Computed values

CH₆F₆N₃As in R3̄m, no. 166 by r2SCAN+D3(BJ) (remark: doubtful: two programs disagree under rVV10) => calculated E_g^dir 4.131 eV
Co3 Ga2 Mn1 in P3̄m1, no. 164 by DFT (r2SCAN) => electronic density of states near the Fermi level (within about 0.4 eV) 0.608 states/eV per atom, maximum local spin moment 3.257 μB
Ag2 Al1 Zn5 in Pbam, no. 55, ε_biax = +1% in the (010) plane by DFT (r2SCAN) => electronic density of states near the Fermi level (within about 0.4 eV) 0.287 states/eV per atom, average in-plane stress (σ_xx + σ_yy)/2 (tensile > 0) 1.040 GPa
Pt1 Ru7 in P6̄m2, no. 187 by DFT (r2SCAN) => ρ 13.59 g/cm3, average nearest-neighbor distance ⟨d_NN⟩ 2.633 angstrom, a-axis lattice constant 2.716 angstrom, length of lattice vector c 17.26 angstrom, average of the 12 shortest interatomic distances from the Pt site 2.744 angstrom
Co1 Cr3 in Pm3̄n, no. 223, -1.6% uniaxial strain parallel to [001] by DFT (r2SCAN) (remark: doubtful) => atomic orbital magnetic moment (most magnetic element) 0.062 μB, strain energy E_s 4.280 meV per atom, uniaxial stress (+ tensile, − compressive) -7.569 GPa
CrV3P4 in Pm, on the lattice of CrMn3P4 by HISS => electronic density of states near the Fermi level (within about 0.2 eV) 0.339 states/eV per atom
Co6CuAg in Pmm2, at 7.5 GPa by DFT (r2SCAN) => electronic density of states near the Fermi level (within about 0.2 eV) 0.660 states/eV per atom, degree of spin polarisation around E_F -58.40 %, maximum local spin moment 2.011 μB
CrC in I41/amd by DFT-PBEsol (remark: doubtful: the cell's symmetry or starting geometry may have kept it from a lower structure) => average volume per atom 7.7 A^3/atom